DFT results

Within HSE06, Sb on N's site in beta-Si3N4 (P63/m) (charge +1, spin 1/2, on the N site with 3 Si at a mean 1.74 Å, about Cs symmetry, nucleus: N with 3 Si at 1.75 to 1.76 Å, 2.69 Å from the atom with the most spin, mean of 2 alike) (remark: this charge is never the stable one) is found to have a ¹⁴N principal hyperfine coupling constant (smallest in magnitude) of 18.0 MHz, a nitrogen-14 hyperfine interaction tensor eigenvalue with the middle absolute value of 18.1 MHz, an A(¹⁴N) principal value (largest in magnitude) of 37.4 MHz and a core polarisation term of the ¹⁴N isotropic HFCC of -6.08 MHz.